1. cubic In3GaP4 (P-43m, No. 215), (110) facet, outermost layer P, subsurface 2 In, from the bulk band edges: r²SCAN IP 5.33 eV
2. orthorhombic BaZrO3 (Imma, No. 74), (010) facet, outermost layer ZrO2, subsurface BaO, from the bulk band edges: HSE IP 6.30 eV
3. tetragonal VMoO5 (P4/n, No. 85), (001) facet, outermost layer O, subsurface V and 4 O, from the bulk band edges: r2SCAN+rVV10 IP 6.92 eV
4. PtSnSe (Pca21), (100) surface, ending in SnSe over 2 Pt, from the bulk band edges: HSE IP 5.27 eV
5. Rb4Fe2O5 (C2/c), (11-1) surface, ending in RbO over Rb, from the bulk band edges: r2SCAN+U IP 3.13 eV
6. cubic Mg3ZnTe4 (P-43m, No. 215), (210) facet, outermost layer Te, subsurface 2 Mg, from the bulk band edges: HSE IP 6.31 eV
7. rhombohedral Ba3Lu4O9 (R3, No. 146), (10-11) facet, outermost layer 2 O, subsurface Ba, from the bulk band edges: HSE IP 6.40 eV
8. hexagonal BaGa2O4 (P6_322, No. 182), (0001) facet, outermost layer BaO, subsurface Ga, from the bulk band edges: r²SCAN IP 5.58 eV
9. TlGaI4 (P21/c), (001) surface, ending in I over I, from the bulk band edges: r2SCAN+rVV10 IP 6.68 eV
10. olivine-type Ca2GeS4, (110) facet, outermost layer S, subsurface S, from the bulk band edges: r2SCAN+rVV10 IP 6.93 eV
11. tetragonal Ga2GeTe (I-42d, No. 122), (101) facet, outermost layer half a plane of Ga, subsurface Te, from the bulk band edges: r2SCAN+rVV10 IP 4.72 eV
12. rhombohedral Ba2CaB6O12 (R-3c, No. 167), (0001) facet, outermost layer Ba, subsurface B3O6, from the bulk band edges: r²SCAN IP 5.74 eV
13. monoclinic CuCo(PO4)2 (P2_1/m, No. 11), (010) facet, outermost layer O, subsurface O and CuCoP2O4, from the bulk band edges: HSE IP 9.22 eV
14. orthorhombic Ba2MnScS5 (Cmc2_1, No. 36), (010) facet, outermost layer S, subsurface S and Mn, from the bulk band edges: HSE IP 5.90 eV
15. alpha-Na2UO4, (100) facet, outermost layer O, subsurface O and Na, from the bulk band edges: HSE IP 7.08 eV
16. CaZn2(PO4)2 (P-1), (100) surface, ending in 3 O over ZnO, from the bulk band edges: HSE IP 8.88 eV
17. triclinic BaCa(O2)2 (P-1, No. 2), (001) facet, outermost layer O, subsurface Ba, from the bulk band edges: r²SCAN IP 4.66 eV
18. vacancy-ordered double perovskite Rb2PdCl6 (Fm-3m), (110) surface, ending in 2 Cl over Rb2PdCl2, from the bulk band edges: r2SCAN+rVV10 IP 7.53 eV
19. orthorhombic Bi3GaO6 (Cmc2_1, No. 36), (110) facet, outermost layer O, subsurface Bi, O and Ga, from the bulk band edges: HSE IP 6.15 eV
20. triclinic WO3, (010) facet, outermost layer 2 O, subsurface W2O4, from the bulk band edges: HSE IP 8.88 eV
21. BaMgF4 (Cmc21), (110) surface, ending in F over Mg, from the bulk band edges: HSE IP 9.60 eV
22. BaNd2CoO5 (Immm), (011) surface, ending in half a plane of Ba over O, from the bulk band edges: HSE (remark: 4f levels left out) IP 3.35 eV
23. Sr4SnSe5 (I4), (110) surface, ending in SrSe over SrSe, SrSe and SrSe, from the bulk band edges: r2SCAN+rVV10 IP 4.15 eV
24. β-LiGaO2, (100) facet, outermost layer LiGaO2, subsurface LiGaO2, from the bulk band edges: r²SCAN IP 7.07 eV